Simulation summary

Li7NbO6 [R3], +2% biaxial strain in the (11-20) plane, other dimensions held | DFT (LDA) (remark: doubtful) | effective mass of electrons 2.54 m_e
C3GeSi2 [Cm, no. 8], biaxial ε∥ = +0.8%, (100) plane | DFT (PBEsol) (remark: doubtful) | effective mass of electrons 0.39 m_e